When the (010) surface of Ca2MgO3 (Immm) (11.6 Å film) is calculated with HSE03, the ionization potential is 5.00 eV.
When CuBiO3(0 0 1) surface (P21/c) (8.4 Å thick) is calculated with PBEsol+U, the ionization potential is 5.62 eV.
We ran HSE06+D3 on a sheet of CaSn2O3 (Pnma) (1 layer) and found that its ionization potential is 5.31 eV.
We ran HSE06+SOC on an isolated sheet of SiBiTe3 and found that its ionization potential is 5.64 eV.
We ran r2SCAN on CsHgFCl2(0 1 0) surface (P21/m) (4.5 Å thick) (remark: doubtful: the cells may differ in a second way, such as a distortion that only some of them made, so their differences needn't come from the stated change) and found that its ionization potential is 6.72 eV.
We ran HSE06 on Ca2MgPAs(1 0 0) surface (Cmc21) (8.4 Å thick) and found that its ionization potential is 4.06 eV.
We ran HSE06 on the (001) surface of RuN2 (Pnnm) (5.3 Å film) and found that its ionization potential is 3.57 eV.
When the (11-20) surface of HgZn3STe3 (P3m1) (4.2 Å film) is calculated with r2SCAN, the ionization potential is 5.82 eV.
When Ca2CdSb2(1 1 0) surface (Pnma) (7.7 Å thick) is calculated with r2SCAN, the ionization potential is 4.03 eV.
When the (0 0 1) surface plane of GaVO4 (gallium orthovanadate) (C2/m) (12.4 Å thick) is calculated with HISS, the ionization potential is 8.49 eV.
When CaP4(0 1 0) surface (P21/c) (7.7 Å thick) is calculated with vdW-DF3-opt2, the ionization potential is 4.58 eV.
When an isolated sheet of GeS (germanium(II) sulfide) is calculated with PBEsol (remark: doubtful), the ionization potential is 6.53 eV.
When GaAl4AsSb4(1 0 0) surface (Imm2) (8.6 Å thick) is calculated with vdW-DF3-opt2, the ionization potential is 5.09 eV.
We ran TM on cristobalite-type germanium oxide(1 0 0) surface (P41212) (10.0 Å thick) and found that its ionization potential is 8.18 eV.
We ran vdW-DF3-opt2 on BaYAgSe3(1 1 0) surface (Cmcm) (8.1 Å thick) and found that its ionization potential is 4.99 eV.
We ran mBEEF on an isolated sheet of ZrTiSe4 (C2/m) (1 layer thick) and found that its ionization potential is 5.86 eV.
We ran HISS on K3BP2(1 1 0) surface (C2/c) (18.5 Å thick) and found that its ionization potential is 3.34 eV.
When InAlN2(1 0 0) surface (Pna21) (8.6 Å thick) is calculated with TPSS, the ionization potential is 5.22 eV.
We ran HSE06 on ScBi2S4Cl(0 1 0) surface (C2/m) (3.9 Å thick) and found that its ionization potential is 7.25 eV.
When K2CaBr4(1 0 0) surface (C2/m) (18.3 Å thick) is calculated with GAM, the ionization potential is 5.78 eV.
We ran HSE06 on Fr2NaFeCl6(1 1 0) surface (Fm-3m) (14.6 Å thick) and found that its ionization potential is 7.47 eV.
When rock-salt NaCl(0 0 1) surface (14.0 Å thick) is calculated with PBEsol, the ionization potential is 6.70 eV. When NaCl (Fm-3m) is measured, the ionisation energy is 8.54 eV (photoelectric threshold).
When a neutral S vacancy in a sheet of GaSF (48-atom cell) is calculated with PBEsol (remark: doubtful), the ionization potential is 6.53 eV.
We ran r2SCAN on Pb2Sn2SeTe3(0 1 0) surface (C2/m) (11.1 Å thick) and found that its ionization potential is 4.42 eV.